r2SCAN run on PbSc₂ZrO₆ [R32] finished: volume = 12.8 Å³/atom
PBEsol run on Sc4SeTe2 [R-3m] finished: volume = 23.5 Å³/atom
SevenNet-l3i5 (machine-learned potential) run on Rb₂LiHoF₆ [Fm3̄m] finished: lowest optical phonon at the zone centre (negative if imaginary) = 61.34 cm⁻¹
PBEsol run on Zr₄P₃O [Cmmm], +1.2% [001]/[010] shear strain finished: density of states within about 0.2 eV of the Fermi level = 0.515 states/eV per atom, energy relative to the unstrained cell = 0.354 meV/atom, shear stress = 0.592 GPa
PET-OMAD-S (machine-learned potential) run on Sn₄GeTe₅ [I4/mmm] finished: volume = 29.9 Å³/atom
HSE06+D3(BJ) run on C₁₄H₄Br₆N₄ [P1̄] finished: bulk modulus = 12 GPa
AM05 run on A15 Mo3Pt [Pm-3n], at 10 GPa finished: density of states within about 0.2 eV of the Fermi level = 0.960 states/eV per atom
LDA run on ScAl₂SiNO [R3̄m] (remark: doubtful: it includes the strain energy of another functional's geometry) finished: energy of formation = -1.61 eV/atom
WC run on InGaSSe, two-dimensional (2D) nanosheet, under an in-plane biaxial strain of +0.75% finished: electron affinity = 3.69 eV
HSE06 run on SrPb3Ti4O12 [Amm2] finished: calculated smallest direct gap = 3.058 eV
r2SCAN run on Ni₃Ag₃Sn₂ [P4mm], -2.4% equibiaxial strain in (001) (remark: doubtful) finished: energy relative to the unstrained cell = 1.094 meV/atom
HSE06 run on Pt4Ni3PdAu4Al4 [I4mm], on the lattice of Pt4Ni3PdAu4Ga4 finished: calculated band gap = 0.00 eV
r2SCAN run on KNa2P [R3m] finished: volume = 30.2 Å³/atom
PBEsol run on Ba₄MgAgSn₄ [Cm] finished: volume = 33.1 Å³/atom
r²SCAN-L run on NaLaIn₂I₆ [R3] finished: hole mass (harmonic mean over directions) = 1.407 m_e
rVV10 run on Hf₂ReS₃Se₃ [Cm], (001) in-plane biaxial strain of +1%, no out-of-plane cell relaxation finished: density of states within about 0.2 eV of the Fermi level = 0.239 states/eV per atom, energy relative to the unstrained cell = 1.454 meV/atom, mean in-plane stress, positive in tension = 1.033 GPa